[HSE06-D3(BJ)//r2SCAN+rVV10] α-quartz SiO2(10-10) with 7.6 vicinal silanols per nm², reaction O-H* + SiMe3(NMe2) → O-SiMe3* + HNMe2 (first ligand exchange), 1.31 nm² cell (remark: not checked against measurements; other bonds change too): ΔE_rxn from the separated reactants to the separated products = -0.83 eV, energy of the adsorbed products relative to the separated reactants, before desorption = -1.83 eV, desorption energy of the gaseous product = 1.00 eV
[optB88-vdW//rev-vdW-DF2] reaction Ti(CH3CH(CH3)O)4* + H* → Ti(CH3CH(CH3)O)3* + CH3CH(CH3)OH* on Si-terminated C54-TiSi2(111) (remark: this method puts whole depositions too far uphill): reaction energy E_rxn, non-interacting separate adsorbates = 0.82 eV
[rev-vdW-DF2] ligand-dissociation step Mo(N(CH3)2)* ⟶ Mo* + N(CH3)2* at the Mo(110) surface (remark: this method puts whole depositions too far uphill): reaction energy E_rxn, non-interacting separate adsorbates = -0.13 eV
[r2SCAN+rVV10//rev-vdW-DF2] the reaction CH3CH(CH3)NCHCNC(CH2)CH3* → CH3CH(CH3)NCHC* + CH3C(CH2)N* on Si-terminated NiSi2(111) (remark: not checked against measurements): reaction energy E_rxn, non-interacting separate adsorbates = 0.01 eV
[optB88-vdW//r2SCAN+rVV10] amorphous Al2O3 with 7.2 OH per nm², reaction [C5HF6O2]* + MoCl5 → Cl* + [C5HF6O2]MoCl4 at a full inhibitor layer of hexafluoroacetylacetone (enol) (bound by Hhfac + OH* → C5HO2F6* + H2O; 2.7 per nm²), less one molecule per cell,, 1.11 nm² cell (remark: not checked against measurements; one patch of a glass that a learned potential made; the separated products may be too high; the slab has a lower form): ΔE_rxn (separated reactants → separated products) = 0.54 eV
[rev-vdW-DF2] the reaction CF3C(O)O* → CF2C(O)O* + F* on Rh(211) (remark: not checked against measurements): reaction energy E_rxn, non-interacting separate adsorbates = -0.25 eV
[r2SCAN+rVV10] Cu2O(100) with 5.6 bridging OH/nm² (model of native copper oxide), reaction O-[C3H9Si]* + MoCl5 → O-MoCl4* + [C3H9Si]Cl at a full inhibitor layer of (dimethylamino)trimethylsilane (bound by SiMe3(NMe2) + H* → SiC3H9* + C2H7N; 2.8 per nm²), less one molecule per cell,, 1.43 nm² cell (remark: not checked against measurements; other bonds change too): E(adsorbed products) − E(separated reactants) = -1.48 eV, ΔE_rxn (separated reactants → separated products) = -0.80 eV
[RPBE//rev-vdW-DF2] the reaction cyclo[CH2CH2CH2CHCHCH]* → chd* + H* on Ru(10-11), chd: 1,3-cyclohexadiene (remark: not checked against measurements): reaction energy E_rxn, non-interacting separate adsorbates = -0.32 eV
[rev-vdW-DF2] reaction cyclo[CCHCHCHCH]* → cyclo[CCCHCHCH]* + H* on Ni/Si-terminated NiSi(111) precovered with 13.0 Si per nm², 1.16 nm² cell (remark: not checked against measurements): reaction energy E_rxn, non-interacting separate adsorbates = -0.47 eV
[RPBE//rev-vdW-DF2] scission of surface-bound H2 to 2 surface-bound H atoms on the Co/Si termination of CoSi(100) (remark: not checked against measurements): reaction energy E_rxn, non-interacting separate adsorbates = 0.21 eV
[r2SCAN+rVV10//rev-vdW-DF2] the reaction COH* → CO* + H* on Si-terminated NbSi2(10-12) (remark: not checked against measurements): reaction energy E_rxn, non-interacting separate adsorbates = -0.94 eV
[PBE0-D3(BJ) on r2SCAN+rVV10 geometries] Si22C22O33H66 supercell representing low-k OSG (SiCOH) with one terminal methyl per Si, reaction Si-O + H2 → Si-H + H-O of one molecule with one Si-O bond, mean over 3 typical bonds (remark: the same calculation in r2SCAN+rVV10 missed its lab check on reaction energies; the glass is a bond-switching model): ΔE_r with respect to the isolated gas molecule and the empty glass host (exothermic if < 0) = 1.13 eV
[RPBE//rev-vdW-DF2] the reaction ScI3* + H* → ScI2* + HI* on Sc/Si-terminated ScSi(010) (axes c < a < b) (remark: this method puts whole depositions too far uphill): reaction energy E_rxn, non-interacting separate adsorbates = 2.71 eV
[rev-vdW-DF2] WOF3* → WOF2* + F* on W(110) (remark: this method puts whole depositions too far uphill): reaction energy E_rxn, non-interacting separate adsorbates = 0.15 eV
[rev-vdW-DF2//r2SCAN+rVV10] a-Ta2O5 with an OH site density of 4.7 sites/nm², reaction O-H* + MoO2Cl2 → O-MoOCl2(OH)* at a full inhibitor layer of aniline (bound by aniline + OH* → C6H6N* + H2O; 3.9 per nm²), less one molecule per cell,, 1.27 nm² cell (remark: not checked against measurements; one patch of a glass that a learned potential made; the slab has a lower form): E(adsorbed products) − E(separated reactants) = -0.59 eV
[HSE06-D3(BJ)//r2SCAN+rVV10] 4H-SiC(0001) slab with every top-layer silicon atom terminated by one OH group, reaction O-H* + Ru(tmm)(CO)3 → O-Ru(CO)3(tmm·H)* (Ru(tmm)(CO)3 = tricarbonyl(trimethylenemethane)ruthenium), 0.98 nm² cell (remark: not checked against measurements; on the hexagonally stacked one of this polytype's two terraces): energy change from isolated reactants to adsorbed products, surface annealed = 0.74 eV
[optB88-vdW//rev-vdW-DF2] the reaction CH3O* → HCHO* + H* on Si-terminated HfSi(210) (axes b < c < a) (remark: not checked against measurements): reaction energy E_rxn, non-interacting separate adsorbates = 0.67 eV
[RPBE//rev-vdW-DF2] reaction CH3NC(CH3)NCH* + O* → CH3NC(CH3)NC* + OH* on the Ni(111) surface (remark: not checked against measurements): reaction energy E_rxn, non-interacting separate adsorbates = -0.35 eV
[rev-vdW-DF2//r2SCAN+rVV10] otherwise H-covered Si0.5Ge0.5(001)-2×1, strained to the lattice of Si (−2.0%), reaction Ge2H6(g) → GeH3* + GeH3* (dissociative adsorption) at the two atoms of one dimer (bare Ge and bare Ge), 2.36 nm² cell (remark: not checked against measurements; one random arrangement of the alloy; other bonds change too; the product isn't quite the equation's): reaction energy relative to the separated reactants = -0.61 eV
[rev-vdW-DF2] cleavage of iodine from surface-bound Al(CH3)I2, with Al(CH3)I and I both staying adsorbed, on Al3Ta(110) terminated by aluminum (remark: this method puts whole depositions too far uphill): reaction energy E_rxn, non-interacting separate adsorbates = 0.26 eV
[rev-vdW-DF2] step in which adsorbed RhCl(PF3)2 and adsorbed AlH3 react to give adsorbed Rh(PF3)2 and adsorbed AlH3Cl on Al/Rh-terminated RhAl(110) (remark: this method puts whole depositions too far uphill): reaction energy E_rxn, non-interacting separate adsorbates = -1.07 eV
[rev-vdW-DF2] the reaction Al(CH3)2* + CuI* → Al(CH3)2I* + Cu* on Al-terminated θ-CuAl2(001) (remark: this method puts whole depositions too far uphill; the surface itself rearranges): reaction energy E_rxn, non-interacting separate adsorbates = 0.00 eV
[HSE06-D3(BJ)//r2SCAN+rVV10] a-HfO2 with an OH site density of 6.7 sites/nm², reaction O-H* + HfCl4 → O-HfCl3* + HCl at a full inhibitor layer of acetic acid (bound by AcOH + OH* → C2H3O2* + H2O; 6.7 per nm²), less one molecule per cell,, 1.19 nm² cell (remark: not checked against measurements; one patch of a glass that a learned potential made): ΔE_rxn (separated reactants → separated products) = -1.16 eV
[r2SCAN+rVV10//rev-vdW-DF2] reaction TiI* → Ti* + I* on Si-terminated TiSi(210) (axes b < c < a) (remark: this method puts whole depositions too far uphill): reaction energy E_rxn, non-interacting separate adsorbates = 1.16 eV
[rev-vdW-DF2//r2SCAN+rVV10] 2×1 reconstruction of the clean Ge(001) surface, reaction BH3(g) → BH2* + H* (dissociative adsorption) at the two atoms of one dimer (bare Ge and bare Ge), 2.56 nm² cell (remark: not checked against measurements; other bonds change too): reaction energy relative to the separated reactants = -1.22 eV
[ωB97M-V//r2SCAN+rVV10] otherwise clean In0.5Ga0.5P(110), reaction H* + H* → H2(g) (recombinative desorption) at two bonded surface atoms (Ga-H and P-H), 1.36 nm² cell (remark: not checked against measurements; one random arrangement of the alloy): reaction energy to the separated products = 0.43 eV, ΔE(ads. products), pre-desorption reaction energy = 0.32 eV, desorption energy of the gaseous product = 0.11 eV
[optB88-vdW//rev-vdW-DF2] PF2O* → PF2* + O* on Ir(111) (remark: not checked against measurements): reaction energy E_rxn, non-interacting separate adsorbates = 0.51 eV
[rev-vdW-DF2//r2SCAN+rVV10] Si(100)-(2×1):Cl with one Cl per dimer atom, etch step (*Si)2(*SiCl)Si• + XeF2(g) → (*Si)2(*SiCl)SiF + XeF(g) (the dangling bond taking F from XeF2), 1.18 nm² cell (remark: not checked against measurements): ΔE (separated reactants → separated products) = -2.91 eV, reaction energy before product desorption (relative to isolated reactants) = -3.09 eV, desorption energy of the gas-phase product = 0.18 eV
[rev-vdW-DF2] reaction NiCl* → Ni* + Cl* on Al/Ni-terminated NiAl(110) precovered with 6.4 CH per nm², 0.94 nm² cell (remark: this method puts whole depositions too far uphill; the surface itself rearranges; the layer rearranges into a lower form than its reference; the layer has a lower arrangement that the search missed): reaction energy E_rxn, non-interacting separate adsorbates = -0.19 eV
[optB88-vdW//rev-vdW-DF2] Al(N(CH3)2)2I* → Al(N(CH3)2)2* + I* on the Al-terminated γ-TiAl(110) surface (remark: this method puts whole depositions too far uphill): reaction energy E_rxn, non-interacting separate adsorbates = 0.19 eV
[rev-vdW-DF2] SiH2Br(ads) → SiH2(ads) + Br(ads) on Si-terminated tetragonal MoSi2(112) (remark: not checked against measurements): reaction energy E_rxn, non-interacting separate adsorbates = -0.48 eV
[RPBE//rev-vdW-DF2] reaction Rh(acac)(CO)* → Rh(CO)* + acac* on Si-terminated MnP-type RhSi(011) (axes b < a < c), acac: acetylacetonate (remark: this method puts whole depositions too far uphill): reaction energy E_rxn, non-interacting separate adsorbates = 0.43 eV